Calculated properties

Within r2SCAN, SrY2H8 (No. 71) is found to have a formation energy of -0.7 eV/atom. LaCoCuP2 (No. 119) was studied in r2SCAN, where its formation energy equals -0.9 eV/atom. Within r2SCAN, CaMg5Rh2 (Immm) is found to have a formation energy of -0.3 eV/atom. Within r2SCAN, V2CS (No. 194) is found to have a formation energy of -0.8 eV/atom. Within r2SCAN, BaHI3O9 (No. 14) is found to have a formation energy of -0.9 eV/atom. RbNa3SnO4 (No. 88) was studied in r2SCAN, where its formation energy equals -1.7 eV/atom. Within r2SCAN, Ca4CuP3 (No. 194) is found to have a formation energy of -1.1 eV/atom. Within r2SCAN, manganese aluminum (No. 166) is found to have a formation energy of -0.2 eV/atom. Experimentally, MnAl (phase not stated) has a formation enthalpy of -0.225 eV/atom.